First-principles data

Formula, Symmetry, Case, Method, Remark, Result
W4PoO15, P-1, -, r²SCAN+U, -, calculated electronic band gap 1.28 eV
LiSc2Ti2N5, "P-1, No. 2", -, HSE06, -, V/N 10.2 Å³/atom
Ca4YSb3, "P-31m, No. 162", -, r2SCAN, -, density 4.20 g/cm³; decomposition energy (negative if stable) 63 meV atom⁻¹; cohesive energy (E_coh) 3.62 eV/atom; DOS(EF) 0.34 per eV per atom
Si2ON2, Imm2, -, HSE06, -, calculated electronic band gap 6.41 eV
(001) LiThB4C4 surface, "P4/mnc, No. 128", -, r2SCAN, -, r²SCAN adsorption energy of H -1.03 eV; CH3 adsorption energy (r2SCAN) -0.62 eV; atomic hydrogen adsorption energy minus CH3 adsorption energy from the r²SCAN meta-GGA -0.41 eV
Ni2ZnGe3, R-3m, -, r2SCAN, -, density 7.49 g/cm³; decomposition energy (negative if stable) 26 meV atom⁻¹; cohesive energy (E_coh) 3.90 eV/atom; DOS(EF) 0.32 per eV per atom
Ca3TeSeS, P3m1, (01-11) surface, r²SCAN+rVV10, -, E_surf 0.75 J/m2
Cr3Mn13Si6, "P4mm, No. 99", -, r2SCAN, -, ΔEf -0.23 eV/atom
(210) RbCuZrS3 surface, "Pnma, No. 62", -, r2SCAN, -, E_surf 0.45 J/m2
Co2NiPt3, "P-3m1, No. 164", -, r2SCAN, the magnetic order is undecided, total magnetic moment per atom 1.00 μB/atom
(111) Heusler HoPd2Pb surface, -, -, r2SCAN, -, work function 4.37 eV
BC35N2, "Cm, No. 8", -, r²SCAN+rVV10, -, ΔEf -0.04 eV/atom
Li2CaHgAl6Si6O24, "P-3, No. 147", -, r2SCAN, -, total magnetic moment per atom 0.00 μB/atom
HfVO3, "R-3, No. 148", -, r2SCAN, -, largest local moment 2.15 μ_B; magnetic polarization J 0.00 T; energy of the lowest non-ferromagnetic order relative to the ferromagnetic state -154 meV per magnetic atom
BiSe, "R3m, No. 160", -, r²SCAN+D4, -, total magnetic moment per atom 0.00 μB/atom
Mg36Hf4BiN3, P-3m1, -, r2SCAN, -, density 3.26 g/cm³; decomposition energy (negative if stable) 37 meV atom⁻¹; cohesive energy (E_coh) 2.61 eV/atom; DOS(EF) 0.40 per eV per atom